compound	symmetry	functional	remark	result
AlLa5Te4	I4/m, no. 87	r2SCAN+rVV10	-	crystal elongation from the Wulff construction 1.02; particle flatness (Wulff model) 1; area-weighted mean surface energy from the Wulff construction 0.66 J m-2; formation energy of a 5 nm nanoparticle -1.352 eV per atom; sphericity of the equilibrium crystal shape 0.84; proportion of the equilibrium crystal habit covered by {001} faces 34.4 %
Al9Pt4Sc11	Cmmm, no. 65	DFT (r2SCAN)	-	crystal elongation from the Wulff construction 1.01; particle flatness (Wulff model) 1.085; Wulff area ratio A_{hkl}/A_total for the dominant form 19 %; area-weighted mean surface energy from the Wulff construction 1.50 J m-2; formation energy of a 5 nm nanoparticle -0.604 eV per atom; sphericity of the equilibrium crystal shape 0.96
Cs2Hg3Se4	Ibam, no. 72	r2SCAN+rVV10	with most of the surface rearranged	crystal elongation from the Wulff construction 1.119; particle flatness (Wulff model) 1.16; Wulff area ratio A_{hkl}/A_total for the dominant form 43 %; area-weighted mean surface energy from the Wulff construction 0.31 J m-2; formation energy of a 5 nm nanoparticle -0.674 eV per atom; sphericity of the equilibrium crystal shape 0.94
BiSb7Te12	C2/m, no. 12	r2SCAN+D4	-	crystal elongation from the Wulff construction 1; particle flatness (Wulff model) 2.47; Wulff area ratio A_{hkl}/A_total for the dominant form 51 %; area-weighted mean surface energy from the Wulff construction 0.24 J m-2; formation energy of a 5 nm nanoparticle -0.075 eV per atom; sphericity of the equilibrium crystal shape 0.80
C40 NbSi2	P6222	DFT (r2SCAN)	-	crystal elongation from the Wulff construction 1.09; particle flatness (Wulff model) 1; area-weighted mean surface energy from the Wulff construction 2.007 J m-2; formation energy of a 5 nm nanoparticle -0.306 eV per atom; sphericity of the equilibrium crystal shape 0.95
Ga2NiSc	Cmcm, no. 63	DFT (r2SCAN)	-	crystal elongation from the Wulff construction 1.04; particle flatness (Wulff model) 1.1; Wulff area ratio A_{hkl}/A_total for the dominant form 35 %; area-weighted mean surface energy from the Wulff construction 1.607 J m-2; formation energy of a 5 nm nanoparticle -0.493 eV per atom; sphericity of the equilibrium crystal shape 0.96
NiO4Sb2	P4_2/mbc, no. 135	r2SCAN+U	-	crystal elongation from the Wulff construction 2.14; particle flatness (Wulff model) 1; Wulff area ratio A_{hkl}/A_total for the dominant form 66 %; area-weighted mean surface energy from the Wulff construction 0.45 J m-2; formation energy of a 5 nm nanoparticle -1.388 eV per atom; sphericity of the equilibrium crystal shape 0.83
HfZr2N	Cmc21	DFT (r2SCAN)	-	crystal elongation from the Wulff construction 1.03; particle flatness (Wulff model) 1.111; Wulff area ratio A_{hkl}/A_total for the dominant form 35 %; area-weighted mean surface energy from the Wulff construction 2.04 J m-2; formation energy of a 5 nm nanoparticle -0.741 eV per atom; sphericity of the equilibrium crystal shape 0.95